Calculated properties

compound & space group & case & method & remark & result \\
\hline
MoSeTe & Cm & -1.5% equibiaxial strain in (100) & r²SCAN+rVV10 & - & V/N 22.8 Å³ per atom \\
ScAu6Zn & C2/m & C2/m ordering & MACE-MPA-0 (machine-learned potential) & - & V/N 17.8 Å³ per atom \\
In4Bi & P-3m1 & [0001]–[11-20] shear strain: +2.4% & MACE-MPA-0 (machine-learned potential) & - & energy difference ΔE with respect to the unstrained lattice 0.172 meV atom⁻¹; shearing stress (τ) 0.076 GPa \\
CaCoAgSi2 & I-4m2 & - & WC & doubtful: it includes the strain energy of another functional's geometry & E_f -0.35 eV/atom \\